Compound & Case & Theory & Remark & Result \\
\hline
O interstitial in 1:1:2 (In:Ga:Zn) amorphous In-Ga-Zn oxide & mean over sites & DD-PBE0 + transition-state theory with r2SCAN prefactors & a learned potential made the glass; not checked against measurements; it may sooner change its charge at some sites; a lower hop is often missed & log10 of the lowest-barrier hop rate per second, charge -2, spare oxide ion moving on, at 100 °C 1.1; log10 of the lowest-barrier hop rate per second, charge -2, spare oxide ion moving on, at 250 °C 4.6; log10 of the lowest-barrier hop rate per second, charge -2, spare oxide ion moving on, at 400 °C 6.5 \\
amorphous ternary oxide containing indium and gallium in a mole ratio of 1 to 5 & O atom (bonded to 1 In and 2 Ga; 3.56 Å from the defect) (the higher in coupling of 2 such) at an O vacancy holding one H (charge +1; as H on metal; the missing O was bonded to 3 Ga; nearest metals Ga at 1.8 Å, Ga at 1.9 Å, Ga at 2.2 Å, Ga at 3.6 Å and Ga at 3.8 Å) & LAK on r2SCAN geometries & such values missed their lab check; a learned potential made the glass & ¹⁷O quadrupolar coupling constant C_Q 5.10 MHz \\